First-principles data

Li2In3Ge3 in P-3m1; GGA-PBEsol; G-modulus: 24 GPa; elastic modulus (E): 60 GPa
Na2BaNb4O8 in P63/mmc; r2SCAN+rVV10; density: 5.86 g/cm3; energy relative to the most stable decomposition products: 100 meV per atom; atomisation energy per atom: 6.24 eV atom⁻¹
(310)-oriented Ga3AsS3 surface in Cm; r2SCAN+rVV10; surface energy σ: 0.68 J/m^2
ordered In2.5Ga0.5O4 in F-43m; r2SCAN+rVV10; bulk modulus K: 149 GPa
ZrW2N4 in P-3m1; r²SCAN; cell volume per atom: 11.6 Å³/atom
Sc4SbTe3 in I4/mmm; r2SCAN+rVV10; cell volume per atom: 25.2 Å³/atom
ScTiH4 in P4/mmm; r2SCAN+rVV10; density: 3.34 g/cm3; energy relative to the most stable decomposition products: -3 meV per atom; atomisation energy per atom: 3.75 eV atom⁻¹; density of states at the Fermi level: 0.07 per eV per atom
Ga2GeSe in I-42d; HSEsol; formation energy from the elements: -0.34 eV atom⁻¹
tetragonal PdO in P42/mmc; r²SCAN; G-modulus: 36 GPa; elastic modulus (E): 102 GPa
ScOsGe in P-62m; r²SCAN; G-modulus: 100 GPa; elastic modulus (E): 253 GPa
(10-11)-oriented AlB2-type VB2 surface in P6/mmm; r²SCAN; work function Φ: 4.68 eV [measured: VB2 (P6/mmm): work function 3.95 eV (Richardson work function, thermionic emission)]
HfTaB2 in Amm2, spin-orbit: if heavy; the Boltzmann equation for a metal (r2SCAN, scaled by Ziman's formula, with PBEsol's spin-orbit correction); ρph(77 K) from Ziman's resistivity formula: 1.30 uOhm cm
LiMnF3 in R-3; r2SCAN+U; calculated energy gap: 4.44 eV
Mg3Ni2Mn3O8 in R-3m, temperature: 300; r2SCAN+U; Γ_4ph/Γ_total of heat-carrying phonons at 300 K (r2SCAN+U, BTE): 5.7 %; phonon mean free path at 50% cumulative lattice thermal conductivity at 300 K (BTE, r2SCAN+U): 56.3 nm
MgSc5O8 in F-43m; r²SCAN; magnetic moment per atom: 0.00 Bohr magnetons per atom
YAl3N4 in Cm; r2SCAN+rVV10; magnetic moment per atom: 0.00 Bohr magnetons per atom